DFT results

Task: estimate the DFT-PBEsol result for trigonal La₂O₂Se (P-3m1).
Answer: ε(0) 16.3

Task: estimate the DFT-PBE result for InGaAlP3 (Cm) (-4.5% uniaxial strain along [010], other dimensions held).
Answer: ε(0) 12.1

Task: estimate the DFT-PBE result for rhombohedral Al₂S₃ (R-3c) ((0001) in-plane biaxial strain of +3%, no out-of-plane cell relaxation).
Answer: ε(0) 18.7

Q: What does DFT (LDA) give for cubic perovskite BaZrO₃ (+1.6% axial strain along [111] at fixed cross-section) (remark: doubtful)?
A: The ε(0) is 61.5.
In the lab, unstrained BaZrO3 (cubic perovskite, Pm-3m) shows a static permittivity of 43.

Q: What does DFT-PBEsol give for tetragonal InGa₂AlP₄ (P-4m2) (ε_[001] = +1.5%, uniaxial)?
A: The ε(0) is 12.7.

Q: What does DFT-PBEsol give for SiGeN2O (P21) (+2% biaxial strain in the (100) plane)?
A: The ε(0) is 6.9.

Q: What does DFT-PBE give for trigonal Y₂O₂Se (P-3m1) (ε_[0001] = +1%, uniaxial)?
A: The ε(0) is 15.3.

Q: What does DFT-PBEsol give for AlN (+0.75% biaxial strain parallel to (0001))?
A: The ε(0) is 8.8.
Measurements on unstrained AlN (2H, P63mc) find a static permittivity of 8.5.

Q: What does DFT-PBEsol give for monoclinic AlBN₂ (Cm) (+1.6% biaxial strain parallel to (100))?
A: The ε(0) is 10.0.

Task: estimate the DFT-PBEsol result for rhombohedral GaAlP₂ (R3m).
Answer: ε(0) 11.6

Task: estimate the DFT-PBEsol result for wurtzite SiC.
Answer: ε(0) 10.6
In the lab, SiC (α, P63mc) shows a static permittivity of 9.7 (298 K, DC).

Q: What does DFT-PBE give for trigonal Mg₂ZnO₃ (P-3m1) (-3.6% axial strain along [0001] at fixed cross-section)?
A: The ε(0) is 13.2.

Task: estimate the DFT-PBEsol result for tetragonal Ca₂TiSnO₆ (I4/m).
Answer: ε(0) 52.6

Task: estimate the DFT-PBEsol result for rhombohedral CsLuF₄ (R-3m) (in the RbLuF₄ lattice).
Answer: ε(0) 10.8

Q: What does DFT-PBEsol give for InI3O9 (P63)?
A: The ε(0) is 8.5.

Q: What does DFT (r2SCAN) give for ilmenite MgTiO₃?
A: The ε(0) is 18.0.
Experimentally, it has a static permittivity of 17 (ceramic, at 1 MHz).